Q: What does HSE06@PBE give for a nanosheet of BiSbS3?
A: The VBM depth below vacuum is 6.21 eV.

Task: estimate the r2SCAN+rVV10 result for a sheet of CdGe5O6 (remark: doubtful).
Answer: VBM depth below vacuum 5.02 eV

Task: estimate the HSE06@PBE result for a sheet of AgAs2BiSe6 (on the lattice of AgP2BiSe6) (remark: doubtful).
Answer: VBM depth below vacuum 6.14 eV

Task: estimate the r²SCAN result for a nanosheet of Sb2S3 (with the lattice vectors of Sb2Se3).
Answer: VBM depth below vacuum 5.71 eV

Task: estimate the N12-SX result for a sheet of GaB3N2P2 (remark: doubtful).
Answer: VBM depth below vacuum 5.67 eV

Q: What does HSE06@PBE give for a sheet of SnGeS3 (+3% biaxial strain in its plane)?
A: The VBM depth below vacuum is 6.34 eV.

Q: What does HSEsol give for a nanosheet of SnInBiTe4 (remark: doubtful)?
A: The VBM depth below vacuum is 5.38 eV.

Q: What does HSE give for a nanosheet of TiSSe (+4% in-plane uniaxial strain perpendicular to the shortest lattice vector, other dimensions fixed)?
A: The VBM depth below vacuum is 5.40 eV.

Q: What does HSEsol give for a sheet of Sn4Se3Te?
A: The VBM depth below vacuum is 4.28 eV.

Q: What does SCAN give for a nanosheet of ordered Sb2S1.5Se1.5 (in-plane εxx = εyy = +2%) (remark: doubtful)?
A: The VBM depth below vacuum is 5.79 eV.

Q: What does GGA-PBEsol give for a nanosheet of In2Si2P3Br3 (remark: doubtful)?
A: The VBM depth below vacuum is 5.80 eV.

Q: What does SCAN give for a nanosheet of SnSeTe (in-plane εxx = εyy = +2%)?
A: The VBM depth below vacuum is 5.81 eV.